{"formula": "BH2Cl(ads) → BHCl(ads) + H(ads) on the Mo(321) surface", "xc": "RPBE//rev-vdW-DF2", "remark": "not checked against measurements", "reaction energy for separately adsorbed reactants and products [eV]": -0.14}
{"formula": "the reaction CH2C* → CHC* + H* on Ir(111) precovered with 3.9 I per nm²", "case": "1.03 nm² cell", "xc": "r2SCAN+rVV10//rev-vdW-DF2", "remark": "not checked against measurements", "reaction energy for separately adsorbed reactants and products [eV]": 0.85}
{"formula": "non-crystalline SiO2 with 4.1 surface OH groups per square nanometer", "case": "reaction Mo(cht)(CO)3 → Mo(cht)(CO)2* + CO (Mo(cht)(CO)3 = tricarbonyl(cycloheptatriene)molybdenum) at a full inhibitor layer of bis(dimethylamino)dimethylsilane (bound by SiMe2(NMe2)2 + H* → SiC4H12N* + C2H7N; 2.1 per nm²), less one molecule per cell,, 1.45 nm² cell", "xc": "optB88-vdW//r2SCAN+rVV10", "remark": "not checked against measurements; one patch of a glass that a learned potential made; the reference layer relaxed to a lower form; the separated products may be too high; the slab has a lower form", "ΔE, separated reactants → separated products [eV]": 1.18}
{"formula": "bare Cu(111)", "case": "reaction HfCp(NMe2)3 → C11H22HfN3* + H* (by C-H scission; HfCp(NMe2)3 = (cyclopentadienyl)tris(dimethylamido)hafnium) at a full inhibitor layer of methanethiol (bound by MeSH → CH3S* + ½ H2; 6.1 per nm²), 1.48 nm² cell", "xc": "optB88-vdW//r2SCAN+rVV10", "remark": "not checked against measurements; other bonds change too; the inhibitors move aside, over an unknown barrier", "reaction energy from the separated reactants to the adsorbed products [eV]": 0.46}
{"formula": "bare Ru(0001) slab", "case": "reaction Ru(EtCp)2 → C14H17Ru* + H* (by C-H scission; Ru(EtCp)2 = bis(ethylcyclopentadienyl)ruthenium) at a full inhibitor layer of butylamine (bound by BuNH2 → C4H10N* + ½ H2; 2.5 per nm²), less one molecule per cell,, 1.57 nm² cell", "xc": "rev-vdW-DF2//r2SCAN+rVV10", "remark": "not checked against measurements; the inhibitors move aside, over an unknown barrier", "reaction energy from the separated reactants to the adsorbed products [eV]": -2.45}
{"formula": "reaction cyclo[C(CH2CH3)CH2CH2CHCH]* → EtCpH* + H* on Al/Ni-terminated NiAl(110)", "case": "EtCpH: 1-ethylcyclopentadiene", "xc": "rev-vdW-DF2", "remark": "not checked against measurements", "reaction energy for separately adsorbed reactants and products [eV]": 0.00}
{"formula": "splitting of adsorbed cyclo[CH(SiI2)CHCHCHCH] into surface-bound Cp and SiI2 fragments on the PtSi(011) slab terminated by silicon (cell edges b < a < c)", "xc": "RPBE//rev-vdW-DF2", "remark": "not checked against measurements", "reaction energy for separately adsorbed reactants and products [eV]": 0.19}
{"formula": "organosilicate glass (SiCOH) with CH3/Si = 2/3 (Si27C18O45H54 model)", "case": "reaction Si-O + H2 → Si-H + H-O of one molecule with one Si-O bond, at one 1.63 Å bond picked for a low transition state, with the attacked Si bonded to 3 O and 1 C, and the leaving O to 2 Si at an angle of 134° to the bond", "xc": "r2SCAN on r2SCAN+rVV10 geometries", "remark": "the same calculation in r2SCAN+rVV10 missed its lab check on reaction energies; the glass is a bond-switching model", "reaction energy ΔE referenced to the isolated molecule and the bare glass, negative if favorable [eV]": 1.30}
{"formula": "the reaction AlH2I* → AlHI* + H* on Al-terminated γ-TiAl(110)", "xc": "optB88-vdW//rev-vdW-DF2", "remark": "this method puts whole depositions too far uphill; a bond is so stretched that an adsorbate may be little more than its pieces", "reaction energy for separately adsorbed reactants and products [eV]": -0.26}
{"formula": "reaction Ti(N(CH3)2)3(Cp)* → Ti(cyclo[CCHCHCHCH])(N(CH3)2)3* + H* on Si-terminated C49-TiSi2(021) (axes a < c < b)", "xc": "RPBE//rev-vdW-DF2", "remark": "this method puts whole depositions too far uphill", "reaction energy for separately adsorbed reactants and products [eV]": 0.22}
{"formula": "CH3N(CH2)CH2CN(CH)CH3* → CH3N(CH)CH2CN(CH)CH3* + H* on Al/Co-terminated CoAl(110)", "xc": "optB88-vdW//rev-vdW-DF2", "remark": "not checked against measurements", "reaction energy for separately adsorbed reactants and products [eV]": -0.01}
{"formula": "GaN(0001) 2×2 (N adatoms, H-covered)", "case": "reaction CH3(g) + H* → CH4(g) (abstraction by a radical) at a surface N adatom, 1.05 nm² cell", "xc": "r2SCAN+rVV10", "remark": "not checked against measurements", "energy of reaction between isolated reactants and isolated products [eV]": 0.17, "product-complex energy relative to the separated reactants (products adsorbed, not yet desorbed) [eV]": 0.08, "ΔE_des of the gaseous product [eV]": 0.08}
{"formula": "reaction Ta((CH3)3CN)(N(CH3)2)(NH2)* → Ta((CH3)3CN)(N(CH3)2)* + NH2* on N-terminated ε-TaN(10-11)", "xc": "r2SCAN+rVV10//rev-vdW-DF2", "remark": "this method puts whole depositions too far uphill", "reaction energy for separately adsorbed reactants and products [eV]": -0.23}
{"formula": "the reaction Rh(cod)(Cp)* → Rh(cyclo[CCHCHCHCH])(cod)* + H* on Rh(211)", "case": "cod: 1,5-cyclooctadiene", "xc": "rev-vdW-DF2", "remark": "this method puts whole depositions too far uphill", "reaction energy for separately adsorbed reactants and products [eV]": -1.13}
{"formula": "Langmuir–Hinshelwood reaction between Ti(CH3)2* and H* giving Ti(CH3)* and CH4* on Si-terminated TiSi(210) (axis convention b < c < a)", "xc": "rev-vdW-DF2", "remark": "this method puts whole depositions too far uphill", "reaction energy for separately adsorbed reactants and products [eV]": 0.39}
{"formula": "reaction Co(iPr-dad)2* → Co(CH3CH(CH3)NCHCNCH(CH3)CH3)(iPr-dad)* + H* on Si-terminated CoSi2(111)", "case": "iPr-dad: 1,4-diisopropyl-1,4-diazabutadiene", "xc": "RPBE//rev-vdW-DF2", "remark": "this method puts whole depositions too far uphill; close to its periodic image, so may depend on the cell's size", "reaction energy for separately adsorbed reactants and products [eV]": -1.15}
{"formula": "F-terminated Si(111) with one F per top-layer Si atom", "case": "etch step (*Si)SiF3 + F2(g) → *SiF + SiF4(g) (F2 breaking the last Si-Si back bond; once the site has reacted with 2 F2), 1.15 nm² cell", "xc": "rev-vdW-DF2//r2SCAN+rVV10", "remark": "not checked against measurements; an adsorbed atom starts beneath the surface; other bonds change too", "final-state energy before desorption, relative to the separated reactants [eV]": -7.04}
{"formula": "elementary step SiCl3CH3* → CH3* + SiCl3* over silicon-terminated ZrSi2(021) indexed with c < a < b", "xc": "r2SCAN+rVV10//rev-vdW-DF2", "remark": "not checked against measurements", "reaction energy for separately adsorbed reactants and products [eV]": -1.24}
{"formula": "the reaction SiI3OH* → SiI3* + OH* on Si-terminated tetragonal WSi2(112)", "xc": "r2SCAN+rVV10//rev-vdW-DF2", "remark": "not checked against measurements", "reaction energy for separately adsorbed reactants and products [eV]": -1.45}
{"formula": "fluorinated monoclinic HfO2(001), with 7.6 bridging F per nm²", "case": "etch step HF(g) → F (on 1 Hf) + H (on 1 O) (HF splitting its H-F bond, starting over Hf and O), 1.06 nm² cell", "xc": "r2SCAN+rVV10", "remark": "not checked against measurements; the surface is metastable, as it has a lower form", "product energy with respect to the separated reactants [eV]": -1.67}
{"formula": "scission of surface-bound Al(C2H5)I2 into surface-bound AlI2 and C2H5 on the Al/Sc termination of Al3Sc(111)", "xc": "RPBE//rev-vdW-DF2", "remark": "this method puts whole depositions too far uphill", "reaction energy for separately adsorbed reactants and products [eV]": 0.56}
{"formula": "non-crystalline Al2O3 with 7.2 surface OH groups per square nanometer", "case": "reaction Ru(tmm)(CO)3 → Ru(tmm)(CO)2* + CO (Ru(tmm)(CO)3 = tricarbonyl(trimethylenemethane)ruthenium) at a full inhibitor layer of acetic acid (bound by AcOH + OH* → C2H3O2* + H2O; 5.4 per nm²), 1.11 nm² cell", "xc": "HSE06-D3(BJ)//r2SCAN+rVV10", "remark": "not checked against measurements; a surface atom is drawn up, over an unknown barrier; one patch of a glass that a learned potential made; the reference layer relaxed to a lower form; the slab has a lower form", "reaction energy from the separated reactants to the adsorbed products [eV]": 1.99, "ΔE, separated reactants → separated products [eV]": 2.16}
{"formula": "Al(CH3O)I* → Al(CH3O)* + I* on the Al-terminated Al3Ta(110) surface", "xc": "RPBE//rev-vdW-DF2", "remark": "this method puts whole depositions too far uphill", "reaction energy for separately adsorbed reactants and products [eV]": 0.65}
{"formula": "a-Si:H with C_H = 10 at.% (simulation cell: H12Si108)", "case": "reaction Si-H + H2O → Si-OH + H2 of one molecule with one Si-H bond, at one 1.49 Å bond picked as typical, with the attacked Si bonded to H at 1.49, H at 1.49, Si at 2.30 and Si at 2.30 Å, and the leaving H to 1 Si", "xc": "rev-vdW-DF2 on r2SCAN+rVV10 geometries", "remark": "the same calculation in r2SCAN+rVV10 missed its lab check on reaction energies; a learned potential made the glass; some cells of the glass have a lower form", "E(reacted glass) + E(gas-phase by-product) − E(pristine glass) − E(gas-phase reactant) [eV]": -0.46}